First-principles data

According to r²SCAN with semicore states, an In atom (bonded to 5 O at 2.04 to 2.26 Å) in low-density non-crystalline InGaZnO₄ (mass density 5.24 g/cm³) (defect-free, quenched sample 5) (remark: such values missed their lab check, which had only other elements; a learned potential made the glass) has a QCC C_Q for In-115 of 295 MHz.

At the r2SCAN level, an In atom (bonded to 5 O at 2.04 to 2.25 Å) in In₂O₃ (amorphous) (defect-free, quenched sample 2) (remark: such values missed their lab check, which had only other elements; a learned potential made the glass) shows a QCC C_Q for In-115 of -279 MHz and an EFG tensor asymmetry of 0.51.

According to r²SCAN with semicore states, an In atom (bonded to 6 O at 2.10 to 2.32 Å) (the higher in coupling of 2 such) in amorphous In-Ga-Zn oxide (In:Ga:Zn = 4:2:3) (defect-free, quenched sample 5) (remark: such values missed their lab check, which had only other elements; a learned potential made the glass) has a QCC C_Q for In-115 of -168 MHz.

According to HSE06 on r²SCAN geometries, an In atom (bonded to 5 O; 3.71 Å from the defect) at an O vacancy holding one H (charge -1; as H on metal; the missing O was bonded to 2 In and 1 Zn; nearest metals Ga at 1.1 Å, Zn at 1.8 Å, Zn at 2.0 Å, In at 3.3 Å and Zn at 3.4 Å) in In-Ga-Zn oxide (amorphous, 3:1:1 metal atomic ratio) (remark: such values missed their lab check, which had only other elements; a learned potential made the glass; it may ionize in a larger cell; metals trap two of the electrons, and in HSE06 such forms are almost never as stable as charge +1) has a QCC C_Q for In-115 of -360 MHz.

According to r2SCAN, an In atom (bonded to 5 O; 3.76 Å from the defect) at an O vacancy holding two H (charge +2; as one H on metal and a hydroxyl; the missing O was bonded to 4 In; nearest metals In at 2.0 Å, In at 2.1 Å, In at 2.4 Å, In at 2.6 Å and In at 3.5 Å) in In-Zn-O in the amorphous phase (In:Zn at. ratio 1:1) (remark: such values missed their lab check, which had only other elements; a learned potential made the glass) has a QCC C_Q for In-115 of 181 MHz and an EFG tensor asymmetry of 0.40.

At the HSE06 on r²SCAN geometries level, an In atom (bonded to 6 O; 3.62 Å from the defect) at interstitial H (charge -1; as H on metal; nearest metals In at 1.8 Å, In at 2.0 Å, Ga at 3.2 Å, In at 3.3 Å and Zn at 3.5 Å) in In-Ga-Zn oxide (amorphous, 10:1:1 metal atomic ratio) (remark: such values missed their lab check, which had only other elements; a learned potential made the glass; usually not the lowest form at this charge) shows a QCC C_Q for In-115 of 204 MHz.

According to r2SCAN, an In atom (bonded to 5 O; 3.76 Å from the defect) at interstitial H (charge +1; as a hydroxyl; nearest metals In at 2.6 Å, In at 2.6 Å, In at 2.7 Å, In at 3.1 Å and In at 3.3 Å) in In-Ga-Zn oxide (amorphous, 3:1:2 metal atomic ratio) (remark: such values missed their lab check, which had only other elements; a learned potential made the glass; the sign means little, as η is near 1) has a QCC C_Q for In-115 of 115 MHz and an EFG tensor asymmetry of 1.